PBEsol predicts that monoclinic Ga5W4Ta2B3 [C2] (remark: doubtful: the cell and its end members may not have kept one structure) has an alloy formation enthalpy from the Immm parent compounds TaW2B4 and TaW2Ga4 of 282.1 meV/atom.